{"compound": "In7Cs2Sb", "space_group": "P4mm, no. 99", "system": "wavelength: 633, thickness: 10", "method": "r2SCAN+rVV10", "colour coordinate b*": 1, "C*": 4, "solar absorption efficiency of a flat surface [%]": 44, "T_vis (daylight, 10 nm thick film) [%]": 25, "spectral bandwidth of optical hyperbolicity [eV]": 0.00, "reflectance difference between polarizations at 633 nm [points]": 6}